DFT results

When CaPt₂Y₃ in Pmc2₁, No. 26 is calculated with r2SCAN+rVV10, the compression modulus is 69 GPa. We ran r2SCAN+rVV10 on Cs₆S₄Si in P6₃mc, No. 186 and found that its compression modulus is 13 GPa. We ran r2SCAN meta-GGA on O₄SbTm in P1̄, No. 2 and found that its compression modulus is 166 GPa. When Na2PdO2 in Immm is calculated with r2SCAN meta-GGA, the compression modulus is 76 GPa. We ran r2SCAN meta-GGA on AuNa₂Sb in Cmcm, No. 63 and found that its compression modulus is 28 GPa. When La₂OSb in P4/nmm, No. 129 is calculated with r2SCAN meta-GGA, the compression modulus is 75 GPa. When Cd₄F₆O in P4₂/nmc, No. 137 is calculated with r2SCAN meta-GGA, the compression modulus is 106 GPa. When InPtSr in Pnma, No. 62 is calculated with r2SCAN+rVV10, the compression modulus is 74 GPa. We ran r2SCAN+rVV10 on AgAs₂In₃S₂ in P4̄m2, No. 115 and found that its compression modulus is 61 GPa. We ran r2SCAN meta-GGA on Al₃RuSi₂Y₃ in P6̄2m, No. 189 and found that its compression modulus is 100 GPa. We ran r2SCAN meta-GGA on Ba2LaMn3O7 in Pmmm and found that its compression modulus is 122 GPa. We ran r2SCAN meta-GGA on SbTl in C2/m, No. 12 and found that its compression modulus is 21 GPa.